First-principles data

## H3PO4-induced splitting of WO2(OH)-OWO2OH (WO3 model cluster) at its W–O bond under aqueous conditions, plus 3 explicit H2O, etchant conc. 1 M, route beginning with attachment of the incoming group to the metal
r2SCAN-D4/SMD//B3LYP-D4 results
remark: this method missed its lab check; includes the metal's uptake of water; the metal may hold too few waters; forms with a further bridge, which can be much lower, were left out
Gibbs energy of the intermediate relative to the separated reactants (with the bond whole and a new group other than water on the metal, 25 °C): -51.1 kJ/mol
Gibbs energy of the second transition state relative to the separated reactants (W-O breaks, 25 °C): -2.2 kJ/mol
Gibbs energy of the product complex relative to the separated reactants (25 °C): -31.3 kJ/mol